| Formula | Symmetry | System | Functional | Remark | Result |
|---|---|---|---|---|---|
| orthorhombic SnMoO4F2 | Pmmm, orthorhombic | at 6 GPa | WC | - | N(E) within ~0.2 eV of EF 0.234 states/eV per atom |
| trigonal In3Ga5Te3Se5 | P3m1, trigonal | -1.5% (0001) biaxial strain | PBE+D3(BJ) | - | unit-cell edge length a 3.919 Å; c-axis length 33.23 Å; density 5.525 g/cm³; nearest-neighbor distance averaged over all atoms 2.579 Å; shortest Se–neighbor distance in the first coordination shell 2.520 Å; maximum first-shell bond length around selenium 2.639 Å |
| Mg3SeTe2 | P-3m1 | - | PBE | - | conduction-band effective mass 0.24 m0 |
| monoclinic NaOH | - | +3% uniaxial strain parallel to [010] | PET-OMAD-S (machine-learned potential) | - | minimum optical phonon frequency ω_min at the Γ point (imaginary modes negative) -109.4 cm⁻¹ |
| Ru3Cu3Al2 | R-3m | - | PBE | doubtful: it includes the strain energy of another functional's geometry | ΔHf -0.08 eV/atom |
| orthorhombic Re3C | Cmcm, orthorhombic | - | PBEsol | - | ΔHf 0.12 eV/atom |
| SnIn2Te4 | - | freestanding sheet | LDA | - | workfunction 5.25 eV |
| trigonal Cd2SeTe | P3m1, trigonal | +1.5% (0001) biaxial strain | PBE | - | calculated smallest valence-to-conduction band gap at the same k-point 0.202 eV |